DFT results

1. Na2Al2SiS6 (Cc): r2SCAN formation energy -1.3 eV/atom
2. Hf₂Zr₃Cu₃ (#71): r2SCAN formation energy -0.1 eV/atom
3. Y₂HfSi₂ (#127): r2SCAN formation energy -0.7 eV/atom
4. double perovskite Y₂CoRuO₆: r²SCAN+U formation energy -2.6 eV/atom
5. HgMn₅Br₁₂ (#12): r²SCAN+U+rVV10 formation energy -1.1 eV/atom
6. Cu2InTe3 (Imm2): r²SCAN+rVV10 formation energy -0.2 eV/atom
7. NH4In(C2O4)2·2H2O (P6222): r²SCAN+rVV10 formation energy -1.1 eV/atom
8. MoRh₂Ir (#63): r2SCAN formation energy -0.3 eV/atom
9. YPt8Ag3 (R3m): r2SCAN formation energy -0.4 eV/atom
10. tetragonal rubidium hexabromotellurate: r²SCAN+rVV10 formation energy -1.2 eV/atom
11. SrNi₂Al₉ (#191): r2SCAN formation energy -0.4 eV/atom
12. Na3Li5Br8 (R-3m): r2SCAN formation energy -1.7 eV/atom
13. Li2SrTiS4 (I-42m): r2SCAN formation energy -1.7 eV/atom
14. SrCoCmSbO6 (Cm): r²SCAN+U formation energy -2.5 eV/atom
15. Cs3TaTe4 (I-43m): r²SCAN+rVV10 formation energy -1.0 eV/atom
16. TiFeIrAl (F-43m): r2SCAN formation energy -0.8 eV/atom
17. YAgAs₂ (#139): r2SCAN formation energy -0.8 eV/atom
18. C₈H₁₆Mn₃N₆O₁₆ (#2): r²SCAN+U+rVV10 formation energy -1.0 eV/atom
19. Li3Sc3SiS8 (R-3m): r2SCAN formation energy -1.7 eV/atom
20. Rh₃Pd₂Pt₄ (#12): r2SCAN formation energy 0.0 eV/atom
21. Na₂Cr₂TiS₆ (#12): r2SCAN formation energy -1.3 eV/atom
22. Ag₃MnCl₆ (#14): r²SCAN+U formation energy -0.9 eV/atom
23. Ta2Pt (Fmmm): r2SCAN formation energy -0.5 eV/atom
24. LiMn₃CrO₈ (#160): r²SCAN+U formation energy -2.0 eV/atom
25. YbMg2Bi2 (P-3m1): r²SCAN+rVV10 formation energy -0.6 eV/atom
26. RbK₂NaH₄ (#63): r2SCAN formation energy -0.2 eV/atom
27. LiBiMgBr₆ (#163): r²SCAN+rVV10 formation energy -1.3 eV/atom
28. La2RhAu3Zn4 (P-4m2): r2SCAN formation energy -0.6 eV/atom
29. Ag₃PTe₄ (#31): r²SCAN+rVV10 formation energy 0.0 eV/atom
30. Cs3PbGe2Br9 (P-3m1): r²SCAN+rVV10 formation energy -1.3 eV/atom
31. Ta₄AlGe (#97): r2SCAN formation energy -0.3 eV/atom
32. C₆H₈NNaO₅ (#46): r²SCAN+rVV10 formation energy -0.6 eV/atom